Formula & Case & Theory & Remark & Result \\
\hline
bare Mo(110) & pinacolborane adsorbed, 1.12 nm² cell & optB88-vdW//r²SCAN+rVV10 & not checked against measurements & adsorption energy for molecular (undissociated) adsorption, negative if favorable -1.79 eV \\
clean Si0.25Ge0.75(001)-2×1 & band of the rock of SiH3 bonded to Si (2 modes per cell) at the reacting site after the step Si2H6(g) → Si2H5* + H* (at the two atoms of one dimer (bare Si and bare Si)), lateral cell size 2.5 nm² & r²SCAN+rVV10 & the product may have lower forms & lower end of the band's harmonic frequency range 487 cm^-1; max. harmonic freq. in the band 513 cm^-1 \\
β-Si3N4(0001) with 6.0 NH2 and 6.0 NH per nm² & reaction N-H* + Hf(NMe2)4 → N-Hf(NMe2)3* + HNMe2 (first ligand exchange), 1.50 nm² cell & r²SCAN+rVV10 & - & Bader partial charge of the reacting hydrogen atom at the transition state 0.48 e; Bader partial charge of the reacting hafnium atom at the transition state 2.44 e \\
O at an interstitial site in amorphous In-Ga oxide (In:Ga = 1:5 at. ratio) & site geometry at q = 0: peroxide, O(1)–Ga 1.95, 1.98 Å, O(2)–Ga 1.92 Å, O(2)–In 2.58 Å & HSE06 & a learned potential made the glass; not checked against measurements, and a related check on crystals missed; a single hole may be bound too weakly; one site in one model & charge-state transition level (1-/0) under the CBM 1.38 eV; charge-state transition level (2-/1-) under the CBM 1.74 eV; acceptor ionization energy (1-/0) 1.76 eV; charge-state transition level (2-/1-) referenced to the VBM 1.40 eV \\